{"formula": "N at the Σ9 (111)/(-1-15)[1-10] asymmetric tilt grain boundary in fcc Cu", "case": "boundary loaded with 1.0 solute atoms per nm²", "xc": "RPBE", "remark": "the same calculation in r2SCAN missed its lab check; a lower structure may exist", "segregation energy at the most favorable segregation site, referenced to the lowest-energy bulk Cu site (negative means segregation is favorable) [eV]": -0.39}